Simulation summary

Calculations on Tl2Ge7S8 in P21/c with vdW-DF3-opt2 yield a vacuum level offset ΔE_vac between the two sides of an isolated layer of 0.00 eV. Calculations on PbBaI in R-3m with vdW-DF3-opt2 yield a vacuum level offset ΔE_vac between the two sides of an isolated layer of 0.00 eV. Calculations on MoWTe4 in Pmmn with r²SCAN+rVV10 yield a vacuum level offset ΔE_vac between the two sides of an isolated layer of 0.00 eV.